According to LDA, Pb-doped Al (dilute limit, 145 °C) has a vacancy-impurity binding energy E_B of 0.407 eV, an attempt frequency (ν*) of 1.48 THz and a log10 impurity diffusivity [cm^2/s] of -12.22.

According to DFT-PBEsol, Tl-doped Cu (dilute limit, +1.5 GPa, 430 °C) (remark: positive pressure is hydrostatic tension) has a vacancy-impurity binding energy E_B of 0.396 eV and a solute–vacancy exchange migration energy E_m of 0.290 eV.